DFT-PBEsol predicts that a substitutional Ge impurity at the B site (Ge_B) (next to 2 P and 2 Sb) in orthorhombic AlB3P2Sb2 (Cmm2, #35) (substitution level 1/12) has an average DOS within approximately ±0.4 eV of the Fermi level of 0.128 states/eV per atom.

DFT-r2SCAN gives a substitutional Cd impurity at the Ag site (Cd_Ag) in tetragonal Zr3Ag (P4/mmm, #123) (-1% (001) epitaxial strain, dopant fraction 1/8) an average DOS within approximately ±0.4 eV of the Fermi level of 1.136 states/eV per atom.

DFT-r2SCAN gives a substitutional Ge impurity at the Si site (Ge_Si) in tetragonal ZrVCoSi2 (I-4m2, #119) (doped with 25% germanium) an average DOS within approximately ±0.4 eV of the Fermi level of 0.540 states/eV per atom, a DOS spin polarization near E_F of 33.73 %, a net magnetic moment of the simulation cell (spin only) of 4.967 μ_B and a maximum site-projected spin moment of 1.227 μ_B.

DFT-PBEsol predicts that a substitutional Ti impurity at the Ta site (Ti_Ta) in trigonal ZrTa2C3 (P-3m1, #164) (substitution level 1/8) has an average DOS within approximately ±0.4 eV of the Fermi level of 0.280 states/eV per atom.

DFT-r2SCAN predicts that a neutral missing Pd atom (v_Pd) (site 2 of 2) in orthorhombic PtPd3Ni2Si3 (Amm2, #38) (supercell of 36 atoms) has an average DOS within approximately ±0.4 eV of the Fermi level of 0.237 states/eV per atom.

rev-vdW-DF2 predicts that orthorhombic SnWO5 (Pmma, #51) has an average DOS within approximately ±0.4 eV of the Fermi level of 0.165 states/eV per atom.

DFT-PBE predicts that a neutral missing Mo atom (v_Mo) (site 1 of 2) in trigonal ordered W0.25Mo0.75N (P-3m1, #164) (supercell of 32 atoms) has an average DOS within approximately ±0.4 eV of the Fermi level of 0.391 states/eV per atom.

WC gives Ni4Al2BiSb (Pm) an average DOS within approximately ±0.4 eV of the Fermi level of 0.417 states/eV per atom.

DFT-PBEsol gives a neutral Al vacancy (4-fold site) in SrAl4 (I4/mmm) (45-atom cell) an average DOS within approximately ±0.4 eV of the Fermi level of 0.325 states/eV per atom.

DFT (LDA) gives a neutral B vacancy in YB6 (Pm-3m) (28-atom cell) an average DOS within approximately ±0.4 eV of the Fermi level of 0.154 states/eV per atom.

DFT-r2SCAN gives a neutral missing C atom (v_C) (site 4 of 5) in trigonal MoSi4C5 (P3m1, #156) (supercell of 40 atoms) (remark: doubtful: the average over energy may be far from the value at the Fermi level itself, and can even change the other way) an average DOS within approximately ±0.4 eV of the Fermi level of 0.239 states/eV per atom.

DFT-PBE predicts that Cu substituting for Ni in EuNi2As2 (I4/mmm) (25% Cu) (remark: doubtful) has an average DOS within approximately ±0.4 eV of the Fermi level of 1.003 states/eV per atom and a DOS spin polarization near E_F of 55.20 %.

PBE+D3(BJ) gives trigonal NbWS2Te2 (P3m1, #156) (remark: doubtful: the average over energy may be far from the value at the Fermi level itself, and can even change the other way) an average DOS within approximately ±0.4 eV of the Fermi level of 0.463 states/eV per atom.

DFT-PBEsol gives a substitutional Sc impurity at the Ca site (Sc_Ca) in hexagonal CaCdPb (P-62m, #189) (doped with 11.1% scandium) an average DOS within approximately ±0.4 eV of the Fermi level of 0.274 states/eV per atom.

DFT-PBE predicts that Cu substituting for Pt in PtAl2 (I4/mmm) (under +1% of biaxial strain in the (001) plane, 1 in 8) has an average DOS within approximately ±0.4 eV of the Fermi level of 0.392 states/eV per atom.

DFT-r2SCAN predicts that a substitutional P impurity at the C site (P_C) (next to 6 Hf) in rhombohedral Hf2Ti2C3N (R-3m, #166) (doped with 16.7% phosphorus) has an average DOS within approximately ±0.4 eV of the Fermi level of 0.254 states/eV per atom.

DFT-PBE predicts that orthorhombic VCo2NiSi2 (Pmn21, #31) has an average DOS within approximately ±0.4 eV of the Fermi level of 0.990 states/eV per atom.

DFT-PBEsol gives a neutral missing C atom (v_C) (site 1 of 2) in trigonal Zr2CN (P-3m1, #164) (supercell of 36 atoms) an average DOS within approximately ±0.4 eV of the Fermi level of 0.275 states/eV per atom.

DFT-PBEsol predicts that a substitutional Ag impurity at the Pt site (Ag_Pt) in trigonal PtCuAl3 (P3m1, #156) (+2% (0001) epitaxial strain, dopant fraction 1/9) (remark: doubtful) has an average DOS within approximately ±0.4 eV of the Fermi level of 0.256 states/eV per atom.

DFT-r2SCAN gives a neutral missing Si atom (v_Si) (site 4 of 7) in monoclinic Pt7PdGeSi7 (Pm, #6) (supercell of 32 atoms) an average DOS within approximately ±0.4 eV of the Fermi level of 0.222 states/eV per atom.

DFT-PBE gives tetragonal RuCoNi2Si8 (P4/mmm, #123) an average DOS within approximately ±0.4 eV of the Fermi level of 0.308 states/eV per atom.

DFT-r2SCAN gives orthorhombic Si6C5Ge (Pmm2, #25) an average DOS within approximately ±0.4 eV of the Fermi level of 0.072 states/eV per atom.

PBE+D3(BJ) predicts that trigonal Hf2S2TeSe (P3m1, #156) (remark: doubtful) has an average DOS within approximately ±0.4 eV of the Fermi level of 0.170 states/eV per atom.

DFT-PBE predicts that a substitutional Zn impurity at the Al site (Zn_Al) (site 3 of 5) in rhombohedral NiCuAl5 (R3m, #160) (substitution level 1/20) has an average DOS within approximately ±0.4 eV of the Fermi level of 0.384 states/eV per atom.

DFT-PBEsol predicts that a neutral interstitial H atom (H_i) in hexagonal NiTe (supercell of 32 atoms) has an average DOS within approximately ±0.4 eV of the Fermi level of 0.588 states/eV per atom.

revTPSS predicts that Pd (remark: doubtful) has an average DOS within approximately ±0.4 eV of the Fermi level of 1.594 states/eV per atom.

r2SCAN+rVV10 predicts that orthorhombic PdIr3Si8 (Cmmm, #65) has an average DOS within approximately ±0.4 eV of the Fermi level of 0.253 states/eV per atom.

RPBE gives a substitutional Hf impurity at the Ti site (Hf_Ti) in orthorhombic TiW (Cmmm, #65) (doped with 25% hafnium) an average DOS within approximately ±0.4 eV of the Fermi level of 1.182 states/eV per atom.

DFT-PBEsol gives monoclinic B8N7P (Pm, #6) (remark: doubtful: the average over energy may be far from the value at the Fermi level itself, and can even change the other way) an average DOS within approximately ±0.4 eV of the Fermi level of 0.008 states/eV per atom.

DFT-PBEsol predicts that a substitutional S impurity at the C site (S_C) (site 2 of 2) in trigonal Ta3Nb3C2N (P3, #143) (doped with 25% sulfur) has an average DOS within approximately ±0.4 eV of the Fermi level of 0.373 states/eV per atom.

DFT-PBEsol gives AlIn3 (Pm-3m) (remark: doubtful) an average DOS within approximately ±0.4 eV of the Fermi level of 0.482 states/eV per atom.

DFT-r2SCAN gives cubic AgTe3 (Im-3m, #229) (remark: doubtful) an average DOS within approximately ±0.4 eV of the Fermi level of 0.486 states/eV per atom.